First-principles data

AsLuOV [Pmma, #51]
functional: r²SCAN+D3(BJ)
formation enthalpy: -1.93 eV/atom

InSnO3 [P-31m]
functional: PBEsol
formation enthalpy: -1.48 eV/atom

NbSn [I4/mmm]
functional: rVV10
formation enthalpy: 0.00 eV/atom

Ru3Rh2Co2 [C2/m]
functional: PBEsol
formation enthalpy: 0.11 eV/atom

Cd2MgSe4Zn [P1, #1]
functional: r2SCAN
formation enthalpy: -0.95 eV/atom

CoSnTe [P21/c]
functional: LDA
remark: doubtful: it includes the strain energy of another functional's geometry
formation enthalpy: -0.28 eV/atom

Re2S2SeTe [Pm, #6]
functional: rVV10
formation enthalpy: -0.23 eV/atom

Pb8S3Se4Te [P4/mmm]
functional: HSE06
remark: doubtful: it includes the strain energy of another functional's geometry
formation enthalpy: -0.54 eV/atom

Co5Si3 [Cmmm, #65]
functional: LDA
remark: doubtful: it includes the strain energy of another functional's geometry
formation enthalpy: -0.59 eV/atom

O8V2W [P1, #1]
functional: r2SCAN
remark: doubtful: it includes the strain energy of another functional's geometry
formation enthalpy: -2.37 eV/atom

NiCo3 [P4/mmm]
functional: PBEsol
formation enthalpy: 0.12 eV/atom

PbSeTeZn [P3m1, #156]
functional: SCAN
remark: doubtful: it includes the strain energy of another functional's geometry
formation enthalpy: -0.38 eV/atom

Au3PdSn3 [R-3, #148]
functional: PET-OMat-S (machine-learned potential)
formation enthalpy: -0.17 eV/atom

ordered MnIn0.5Ga0.5 [P4/mmm, #123]
functional: PBEsol
formation enthalpy: 0.09 eV/atom

Cs2AuI3Br2 [P-1]
functional: HSE06
formation enthalpy: -1.05 eV/atom

InCu7O4 [C2/m]
functional: r2SCAN
formation enthalpy: -0.51 eV/atom